## +2 charged peroxide defect (self-trapped holes) in amorphous InGaZnO4 with a low density of 5.53 g cm⁻³, within a few Å of a VBM O site (initial bond lengths: O–Ga 1.83 Å, O–Zn 1.90 and 1.91 Å), E_F = E_CBM, vs. defect-free film
DD-PBE0 results
remark: a learned potential made the glass; not checked against measurements, and a related check on crystals missed; one site in one model
energy required to form the defect in charge state +2: 5.04 eV

## Ru(0001) with adsorbed CCHCO
rev-vdW-DF2 results
remark: this method missed its lab check
E_form (ref. CH4(g), H2O(g), H2(g)): 3.09 eV

## CHC adsorbed on Mo(110) precovered with 10.7 O per nm², 1.12 nm² cell
optB88-vdW//rev-vdW-DF2 results
remark: the same calculation in rev-vdW-DF2 missed its lab check on clean surfaces; the layer has a lower arrangement that the search missed
formation energy relative to CH4(g) and H2(g): 2.23 eV
E_ads − E_ads(clean surface), positive if weaker: 1.13 eV

## cyclo[CCHCHCHCH] adsorbed on Rh(111) precovered with 9.9 O per nm², slab cell with a surface area of 1.01 nm²
r2SCAN+rVV10//rev-vdW-DF2 results
remark: the same calculation in rev-vdW-DF2 missed its lab check on clean surfaces; the layer rearranges into a higher form than its reference, and a lower one may exist; the search may have missed a lower arrangement of the layer; the slab's lower magnetic state isn't used
formation energy relative to CH4(g) and H2(g): 6.71 eV
E_ads − E_ads(clean surface), positive if weaker: 1.41 eV